Computed values

compound  space group  case  method  calculated electronic band gap [eV]
cubic F4Si  I-43m  at a pressure of 2 GPa  HSE06+D3  10.32
monoclinic Cs4MoO4S4W  C2  -  DFT-LDA  2.49
rhombohedral Zn3In2Te2 (zinc indium telluride)  R-3m  -  AM05  0.00
trigonal AlBaGa3O8Sr  P3  -  DSH  6.85